Computed values

- AlN (space group P63mc), cleavage through a sheet of Ga on Al sites in the (10-10) plane, wurtzite structure, 1.62 Ga per nm² or 1 per 4 primitive cells of the plane, neutral cell, cut between atomic planes 1.79 Å apart, with Al and N outermost on both sides, with Ga on the relaxed surface after cleaving: r²SCAN (remark: may depend on the slab's thickness; on a k-mesh that may miss the band edges) calculated band gap E$_{g}$ of the slab (surface states included) 3.14 eV
- α-quartz SiO2(0001) with 9.7 geminal silanols per nm², then modified (OH replaced by Cl: 0.7 per nm²), recoil ejection of Cl from the surface, kick along the outward normal to the Cl atom, which has 1 Cl-Si bond to the surface and is outermost, 1.44 nm² cell at 0 K: r²SCAN (remark: on a coarse k-mesh that may miss the band edges) calculated slab band gap before the recoil 6.30 eV
- H-terminated Si(100)-(2×1) (one H per dimer atom) after addition of 5.1 HCl per nm², recoil ejection of SiCl3 from the surface, kick along the outward normal to the group SiCl3 as a whole, which has 1 Si-Si bond to the surface and whose Si lies 1.07 Å below the highest atom, 1.18 nm² cell at 0 K: r²SCAN (remark: on a coarse k-mesh that may miss the band edges) calculated slab band gap before the recoil 1.92 eV
- clean m-HfO$_{2}$(-111), recoil ejection of O from the surface, kick along the outward normal to the O atom, which has 3 O-Hf bonds to the surface and lies 0.46 Å below the highest atom, 1.31 nm² cell at 0 K: r²SCAN (remark: on a coarse k-mesh that may miss the band edges) calculated slab band gap before the recoil 4.60 eV
- Si$_{0.5}$Ge$_{0.5}$(100)(2×1) with one H at each end of every dimer, after taking up 3.3 × 10¹⁴ HF/cm², recoil ejection of SiF3 from the surface, kick along the outward normal to the group SiF3 as a whole, which has 1 Si-Ge bond to the surface and whose Si lies 1.40 Å below the highest atom, 1.22 nm² cell at 0 K: r²SCAN (remark: on a coarse k-mesh that may miss the band edges) calculated slab band gap before the recoil 1.88 eV
- lithium fluoride LiF (space group No. 225), (110)-oriented surface, 15.5 Å slab, relaxed in the 1×1 cell, cut between atomic planes 1.41 Å apart, with Li and F outermost on both sides: r²SCAN (remark: on a k-mesh that may miss the band edges) calculated band gap E$_{g}$ of the slab (surface states included) 6.92 eV
- CSi (space group No. 216), (111)-oriented surface, 20.1 Å slab, relaxed in the 1×1 cell, cut between atomic planes 1.89 Å apart, with Si outermost on one side and C on the other: r²SCAN (remark: may depend on the slab's thickness; on a k-mesh that may miss the band edges) calculated band gap E$_{g}$ of the slab (surface states included) 0.15 eV
- Si3N4 (space group P63/m), (11-20) surface, β-Si3N4-type structure, 19.0 Å slab, relaxed in the 1×1 cell, a cut that shares one atomic plane's atoms between the two sides, with N outermost on both sides: r²SCAN (remark: on a k-mesh that may miss the band edges) calculated band gap E$_{g}$ of the slab (surface states included) 2.35 eV
- amorphous Si2N2O with 1.7 NH2, 3.4 OH and 3.4 NH per nm², recoil ejection of OH from the surface, kick along the outward normal to the group OH as a whole, which has 1 O-Si bond to the surface and whose O lies 1.02 Å below the highest atom, 1.18 nm² cell at 0 K: r²SCAN (remark: a learned potential made the glass; on a coarse k-mesh that may miss the band edges) calculated slab band gap before the recoil 4.48 eV